According to SOGGA11, Pd3Si4 [C2/m] (+2% biaxial strain parallel to (100)) (remark: doubtful: the average over energy may be far from the value at the Fermi level itself, and can even change the other way) has a density of states within about 0.2 eV of the Fermi level of 0.356 states/eV per atom.
According to LDA, 1T-Lu2CCl2 has a mean electron mass of 0.32 electron masses.